Computed values

With ωB97X-D3(BJ), we obtain for gaseous CHCl=CHCl⁺ (doublet, cation of: (Z)-1,2-dichloroethylene) (remark: the ion is twisted about the double bond) a bond distance d(C–Cl) of 1.640 Å, a bond distance d(C–H) of 1.087 Å and a d(C–C) of 1.395 Å.